hybrid DFT (HSE06) run on Ca2Ga2O5 [Pnma] finished: calculated minimum direct band gap = 4.05 eV, ρ_calc = 4.57 g/cc, energy relative to competing phases = 24 meV atom⁻¹